## SnSc3 (Pm-3m, cubic)
PET-OMat-S (machine-learned potential) results
shear modulus (VRH average): 35.11 GPa
modulus of elasticity (Hill average): 88.30 GPa
second-order elastic constant C11: 93.43 GPa
second-order elastic constant C12: 44.29 GPa
second-order elastic constant C44: 44.60 GPa
VRH Poisson's ratio: 0.257

## gray arsenic (R-3m, rhombohedral), -1.2% biaxial strain in the (0001) plane
B3PW91 results
computed Eg: 0.0 eV
measured: unstrained As (amorphous): band gap 1.18 eV (300 K)